First-principles data

formula, case, theory, computed band-gap energy [eV], lab value
ferroelectric orthorhombic HfO2, [100]–[010] shear strain: +1.2%, HSEsol, 5.89, unstrained HfO2 (phase not stated): band gap 5.8 eV (approximate)